Computed values

formula & symmetry & theory & formation energy per atom [eV/atom] \\
\hline
Zn2Pt5Ba5 & C2/m & r²SCAN & -0.75 \\
La2Ru3Ge & R-3m & r²SCAN & -0.38 \\